DFT results

We ran an independent-particle absorption spectrum (r2SCAN+U) on CuO<sub>3</sub>Ra<sub>2</sub> [#71] and found that its theoretical maximum solar cell efficiency for a film 100 nm thick is 25.9 %.